According to r2SCAN+D3(BJ), the (11-20) surface of Ag4Al3 (R3m) (7.3 Å film) has a surface energy of 1.3 J/m2.

At the PBEsol level, the (010) facet of orthorhombic Rb2PdO2 (Cmc21) (11.2 Å thick film) shows a surface energy of 0.6 J/m2.

According to rev-vdW-DF2, a neutral Se vacancy (4-fold site) in Sn3TeSe3 (P21/m) (28-atom cell) has a density of states within about 0.4 eV of the Fermi level of 0.354 states/eV per atom.

At the optB88-vdW level, the (110) facet of tetragonal Ag7Cu3 (P4/mmm) (8.1 Å thick film) (remark: doubtful: it includes the strain energy of another functional's geometry) shows a surface energy of 1.3 J/m2.

At the r²SCAN level, the (110) facet of tetragonal RuNiCuAl2 (I4mm) (4.2 Å thick film) shows a surface energy of 2.1 J/m2.

At the PBEsol level, Sn substituting for Nb in rhombohedral Sc3NbO (R-3m) (1 out of 7) shows a density of states within about 0.4 eV of the Fermi level of 0.877 states/eV per atom.

At the PBEsol level, As substituting for Sb in tetragonal Ba2SbTe5 (I4mm) (1 out of 4) (remark: doubtful) shows a substitution energy of 0.3 eV.

At the vdW-DF-cx level, a neutral vacant Ba site (next to 2 Ge, 3 I and 1 Te) in monoclinic Ba4GeTeI2 (P2/m) (32-atom supercell, referenced to the pure elements) (remark: doubtful: it includes the strain energy of another functional's geometry) shows a defect formation energy of 3.0 eV.

At the HSE06 level, the (100) facet of orthorhombic Ca6AuZn5 (Cmmm) (7.7 Å thick film) shows a work function of 3.1 eV.

At the HSE06 level, Sn substituting for Ga in hexagonal Ti4GaGeN2 (P-6m2) (1 out of 4) shows a density of states within about 0.4 eV of the Fermi level of 0.367 states/eV per atom.

At the HSE06 level, N substituting for O (next to 1 Sc and 2 Ta) in monoclinic scandium orthotantalate (P21/c) (1 out of 24) shows a calculated widest gap near the Fermi level of 2.528 eV, a calculated gap between filled and empty levels of 2.528 eV, a net spin moment of the cell of 1 μB and a largest spin moment on one atom of 0.545 μB.

According to HSEsol+SOC, the (100) facet of tetragonal Ag2AuVS4 (I-42m) (13.8 Å thick film) has a calculated band gap of 0.6 eV.